Computed values

Q: What does HSE give for ZrTi4Co (P4/mmm)?
A: The calculated E_gap is 0.00 eV.

Task: estimate the r²SCAN result for Hf9Mg2CaO3 (P-3m1).
Answer: calculated E_gap 0.00 eV

Q: What does r²SCAN give for Pb2Sn2S3Te (Pmm2) (-3.6% uniaxial strain along [100], other dimensions held)?
A: The calculated E_gap is 0.00 eV.

Task: estimate the HSE03 result for Mg2NiO3 (P-3m1).
Answer: calculated E_gap 4.74 eV